DFT results

| Crystal | Symmetry | Case | Method | γ_surf [J/m²] |
|---|---|---|---|---|
| tetragonal Cu8Si(100) surface | I4/mmm, No. 139 | 11.3 Å film | PBEsol | 1.83 |